DFT results

[HSE06+D3(BJ)] C3H20N4O10 in #42, under 3 GPa: computed band gap = 7.05 eV
[SCAN] chalcopyrite As2MgSi, under +1.5% shear between [100] and [001]: onset of strong absorption (10 per μm) = 2.616 eV, reflectance at 589 nm = 31.31 %, refractive index at 589 nm = 3.541, extinction coefficient at 589 nm = 0.012, refractive index at 193 nm = 1.611, extinction coefficient at 193 nm = 2.452
[MACE-MPA-0 (machine-learned potential)] GeNO2Y in #24: formation energy = -1.89 eV per atom
[r2SCAN meta-GGA] TaWIr3Co3 in Amm2, at 5 GPa: volume = 13.2 Å³ per atom
[r2SCAN meta-GGA] B3 NTi: formation energy = -1.67 eV per atom [measured: NTi (cubic, Fm-3m): formation enthalpy -338 kJ/mol, or -1.75 eV/atom (298 K)]
[GGA-PBEsol] BaCu2F2Se2Yb in #99, constrained to the BaEuCu2Se2F2 lattice (remark: doubtful: the pseudopotential, basis or grid may have caused an error; 4f levels left out): computed smallest direct gap = 1.071 eV
[mBEEF] PdV4 in #69: computed band gap = 0.00 eV
[r2SCAN meta-GGA] AlInPSb in #6: mean distance from the In site to its 4 nearest neighbours = 2.691 Å
[r²SCAN+D3(BJ)] AsS2Sb2 in #12, +2.25% equibiaxial strain in (001), other strain components zero: energy relative to the unstrained cell = 6.597 meV/atom, mean in-plane stress, positive in tension = 1.804 GPa
[DFT-LDA] AuNb6Ni in #200: computed band gap = 0.00 eV
[GGA-PBEsol] BaZrN2 in R-3m: density of states within about 0.2 eV of the Fermi level = 0.176 states/eV per atom, mean Fermi velocity = 2.825 10⁵ m/s
[r²SCAN+rVV10] C12H14MnN4O14 in #2, under 1.5 GPa: largest spin moment on one atom = 3.959 μB